Simulation summary

We ran r2SCAN meta-GGA on migration of the sulfur interstitial in 4H-carborundum in #186 (doubly positive, unpaired electrons: 2) (remark: The search reached its limit of time before it had tried every likely hop, so a lower path is likelier than usual; In r2SCAN, with 0 unpaired electrons, a form that isn't compact lies up to 1.0 eV below the one that the barrier counts from; In r2SCAN, in the spin of this record, a form with the displaced host atom further from the guest, or the host further rearranged, lies up to 0.4 eV below the lowest compact form; If the spin changes on the way, to 0 unpaired electrons, the barrier in r2SCAN could be as low as 2.37 eV; If the spin changes on the way, to 0 unpaired electrons, the barrier in HSE06 could be as low as 2.30 eV) and found that its Em in the (0 0 1) plane is 2.81 eV. We ran RPA+ on HSE06's orbitals on H migration by the interstitial mechanism in HfO2 (polar orthorhombic, charge -1) (remark: this method missed its lab check) and found that its E_mig for diffusion along [1 0 0] is 0.78 eV. We ran RPA+ on r²SCAN's orbitals on migration of the C_N–V_N pair in zincblende boron nitride (net charge 0) (remark: this method missed its lab check) and found that its Em (3D) is 7.33 eV. We ran HSE06 hybrid DFT on Ta migration by the interstitial mechanism in Si in Fd-3m (diamond-cubic, charge 0, unpaired electrons: 1) (remark: If the spin changes on the way, to 3 unpaired electrons, the barrier in r2SCAN could be as low as 2.43 eV; If the spin changes on the way, to 3 unpaired electrons, the barrier in HSE06 could be as low as 2.36 eV) and found that its Em (3D) is 2.59 eV. When migration of the zinc interstitial in orthorhombic disilicon dinitride oxide (doubly positive) is calculated with CCSD(T) embedded in RPA+ (remark: this method missed its lab check), the E_mig for diffusion along [0 0 1] is 0.77 eV. When migration of the indium interstitial in ordered ferroelectric hafnium zirconate (triply positive) is calculated with RPA+ on r²SCAN's orbitals (remark: r2SCAN's barrier changed by +0.40 eV from the smaller supercell to the larger, so it may not be converged in the cell's size; this method missed its lab check), the E_mig for diffusion along [1 0 0] is 2.20 eV. We ran r2SCAN meta-GGA on migration of the tantalum interstitial in tetragonal tin(II) oxide in #129 (doubly positive, unpaired electrons: 1) (remark: r2SCAN's barrier changed by +0.33 eV from the smaller supercell to the larger, so it may not be converged in the cell's size; In r2SCAN a form with the displaced host atom further from the guest, or the host further rearranged, lies up to 0.5 eV below the lowest compact form) and found that its Em in the (0 0 1) plane is 1.92 eV. We ran HSE06 hybrid DFT on migration of the Zr_B–V_B pair in zincblende boron monoarsenide in #216 (doubly negative) and found that its Em (3D) is 3.03 eV.